First-principles data

Formula	Space group	Case	Functional	Remark	Result	measured
NaMgRhH6	F-43m	-	MACE-MPA-0 (machine-learned potential)	-	formation enthalpy -0.37 eV/atom	-
InAl2P2As	P3m1	-	GFN1-xTB (tight binding)	-	mean atomic volume 23.1 A^3/atom	-
As2Sb2S3Te3	R-3m	-	optB88-vdW	doubtful: it includes the strain energy of another functional's geometry	formation enthalpy -0.06 eV/atom	-
TiTa4NbC6	P3m1	-	PET-MAD-S 1.6 (machine-learned potential)	-	wavenumber of the lowest-lying optical phonon at the Brillouin zone centre (negative if imaginary) 70.47 1/cm	-
Ag2GaBSe4	I-4	-	DFT-PBEsol	-	wavenumber of the lowest-lying optical phonon at the Brillouin zone centre (negative if imaginary) 20.20 1/cm; lattice thermal conductivity at 300 K, averaged over x, y and z 0.899 W m⁻¹ K⁻¹; phonon thermal conductivity along the c-axis at 300 K 0.730 W m⁻¹ K⁻¹; isotopically pure lattice thermal conductivity κ_pure at 300 K, averaged over x, y and z 0.906 W m⁻¹ K⁻¹	-
AgNi2AlO4	I-42m	+2.4% biaxial strain parallel to (110)	SevenNet-l3i5 (machine-learned potential)	doubtful: the cells may differ in a second way, such as a distortion that only some of them made, so their differences needn't come from the stated change; without LO-TO splitting	top zone-centre optical mode 657 1/cm	-
FePt2Zn	P4/mmm	-	HISS	-	theoretical band gap 0.00 eV	-
Na2LiN9	C2/m	-	DFT-r2SCAN	without LO-TO splitting	top zone-centre optical mode 2197 1/cm	-
TaMo7	P4/mmm	-	r2SCAN+SOC	-	mean atomic volume 15.9 A^3/atom	-
Hf3Mo2Pd	P4/mmm	lattice fixed to that of Nb3Mo2Pd	revTPSS	-	density of states within about 0.2 eV of the Fermi energy 0.873 states/eV per atom	-
Mg4AuSn	I422	-	LDA (VWN)	-	density of states within about 0.2 eV of the Fermi energy 0.411 states/eV per atom	-
Sn3Si2Ge	Imm2	-1% biaxial strain parallel to (001)	DFT-HSE06	-	theoretical smallest direct gap 0.966 eV; total energy per atom referenced to zero strain 2.032 meV atom⁻¹; average of the two in-plane principal stresses (tension taken as positive) -1.173 GPa	-
Pb2SnSSe2	P-3m1	+1% biaxial strain parallel to (10-10)	BEEF-vdW	-	mean atomic volume 29.5 A^3/atom	-
SrPbSeO6	P312	lattice fixed to that of SrPbTeO6	SCAN0	-	theoretical smallest direct gap 3.499 eV	-
Zn4SSe2Te	Pmm2	-	DFT-r2SCAN	-	effective mass of electrons 0.14 m_e	-
TiNiCuIn	F-43m	-	DFT-PBEsol	-	elastic stiffness constant C44 82.89 GPa; ν_VRH 0.351; longitudinal wave speed cL in a polycrystal 5.121 km s⁻¹; polycrystalline shear wave velocity 2.452 km s⁻¹; Debye temperature from elastic wave velocities 339.4 K	-
Sr2GeI6	R-3m	-	optB88-vdW	-	compression modulus 18 GPa	-
Au3Cu	I4/mmm	+2.4% biaxial strain in the (100) plane	vdW-DF3-opt2	-	theoretical band gap 0.00 eV	unstrained Au3Cu (ordered L1_2, Pm-3m): band gap 0 eV (metallic, no gap)
CaMg5Sb4	P-3m1	lattice fixed to that of CaMg5As4	DFT (LDA)	doubtful: the gap is so narrow that the bands may be crossed or inverted	theoretical band gap 0.12 eV	-
Ga7NAs6	I-4m2	-	DFT-HSE06	doubtful: it includes the strain energy of another functional's geometry	formation enthalpy -0.33 eV/atom	-
Ca2ZnNAs	P21/m	-	DFT-PBEsol	-	formation enthalpy -0.92 eV/atom	-
MgCu2GeTe4	I-42m	-	DFT (LDA)	-	formation enthalpy -0.21 eV/atom	-
Na2TaBiO6	R3	-	DFT-HSE06	-	theoretical band gap 2.75 eV	-
YNiHgSi2	I-4m2	-	DFT-PBEsol	-	mean atomic volume 16.9 A^3/atom	-